Computed values

We ran rev-vdW-DF2 on breakdown of RhCl(PF₃)₂ already adsorbed on rhodium (111) into RhCl(PF₃)* and PF₃* (remark: this method missed its lab check; it probably has a faster way to split) and found that its activation barrier relative to the adsorbed reactant is 0.13 eV and its transition-state energy relative to the gas-phase reactant is -3.20 eV.
We ran rev-vdW-DF2 on Cp(ads) → cyclo[CCHCHCHCH](ads) + H(ads) on the Ru(0001) surface (remark: this method missed its lab check) and found that its activation barrier relative to the adsorbed reactant is 0.89 eV.
We ran optB88-vdW//rev-vdW-DF2 on the fragmentation of surface-bound SiI₃N(CH₃)₂ into surface-bound N(CH₃)₂ and SiI₃ on the Si-terminated (021) plane of C49-type TiSi₂ (a shortest, b longest) (remark: the same calculation in rev-vdW-DF2 missed its lab check; only an estimate, as no saddle converged) and found that its activation barrier relative to the adsorbed reactant is 1.28 eV and its transition-state energy relative to the gas-phase reactant is 0.31 eV.
We ran r2SCAN+rVV10//rev-vdW-DF2 on BF* dissociation to B* and F* on the Mo(110) surface (remark: the same calculation in rev-vdW-DF2 missed its lab check) and found that its activation barrier relative to the adsorbed reactant is 1.48 eV.
When the reaction SiCl2N(C(CH3)(NCH(CH3)2))(CH(CH3)2)* → SiClN(C(CH3)(NCH(CH3)2))(CH(CH3)2)* + Cl* on Si-terminated NiSi2(111) is calculated with optB88-vdW//rev-vdW-DF2 (remark: the same calculation in rev-vdW-DF2 missed its lab check), the activation barrier relative to the adsorbed reactant is 0.36 eV.
When the reaction CH3C(CH2)N* → CH3C(CH)N* + H* on Al/Ni-terminated NiAl(110) is calculated with r2SCAN+rVV10//rev-vdW-DF2 (remark: the same calculation in rev-vdW-DF2 missed its lab check), the activation barrier relative to the adsorbed reactant is 0.58 eV.
When the reaction TaH2(Cp)* → TaH2* + (Cp)* on N-terminated ε-TaN(10-11) is calculated with optB88-vdW//rev-vdW-DF2 (remark: the same calculation in rev-vdW-DF2 missed its lab check; a much lower path may exist; DFT didn't follow the whole path), the activation barrier relative to the adsorbed reactant is 1.60 eV.
We ran r2SCAN+rVV10//rev-vdW-DF2 on the reaction Ir(cod)* → Ir(cyclo[CCH2CH2CHCHCH2CH2CH])* + H* on Ir(211) (cod: 1,5-cyclooctadiene) (remark: the same calculation in rev-vdW-DF2 missed its lab check) and found that its activation barrier relative to the adsorbed reactant is 0.10 eV.
We ran rev-vdW-DF2 on SiH₂N(CH₃)₂* → SiHN(CH₃)₂* + H* on the Si-terminated Mo₅Si₃(110) surface (remark: this method missed its lab check; the barrier may be too low, as DFT didn't follow the whole path) and found that its activation barrier relative to the adsorbed reactant is 0.71 eV.
We ran optB88-vdW//rev-vdW-DF2 on CHC* → C2* + H* on the Si-terminated CoSi₂(111) surface (remark: the same calculation in rev-vdW-DF2 missed its lab check) and found that its activation barrier relative to the adsorbed reactant is 1.48 eV.
When CHC(O)CH₂O(ads) → CHC(O)CHO(ads) + H(ads) on the Cu(111) surface is calculated with optB88-vdW//rev-vdW-DF2 (remark: the same calculation in rev-vdW-DF2 missed its lab check), the activation barrier relative to the adsorbed reactant is 1.17 eV.
When the reaction CH₃OH* → CH₃* + OH* on Ni-terminated δ-Ni₂Si(100) (axes b < a < c) is calculated with rev-vdW-DF2 (remark: this method missed its lab check), the activation barrier relative to the adsorbed reactant is 1.36 eV and the transition-state energy relative to the gas-phase reactant is 0.52 eV.
We ran RPBE//rev-vdW-DF2 on the reaction Ir(Me-amd)(CO)2* → Ir(Me-amd)(CO)* + CO* on Si-terminated IrSi(011) (axes b < a < c) (Me-amd: N,N'-dimethylacetamidinate) and found that its activation barrier relative to the adsorbed reactant is 0.47 eV and its transition-state energy relative to the gas-phase reactant is -0.95 eV.
We ran optB88-vdW//rev-vdW-DF2 on TiHNF* → TiHN* + F* on N/Ti-terminated TiN(100) (remark: the same calculation in rev-vdW-DF2 missed its lab check) and found that its activation barrier relative to the adsorbed reactant is 1.89 eV.
When the reaction AlCpI2* → AlI2* + (Cp)* on Al-terminated θ-CuAl2(001) is calculated with optB88-vdW//rev-vdW-DF2 (remark: the same calculation in rev-vdW-DF2 missed its lab check; an adsorbate has partly split), the activation barrier relative to the adsorbed reactant is 0.44 eV.
When cyclo[CH(SiI₂)CHCHCHCH]* ⟶ cyclo[CH(SiI)CHCHCHCH]* + I* on Mo₃Si(110) with Si termination is calculated with optB88-vdW//rev-vdW-DF2 (remark: the same calculation in rev-vdW-DF2 missed its lab check), the activation barrier relative to the adsorbed reactant is 0.30 eV.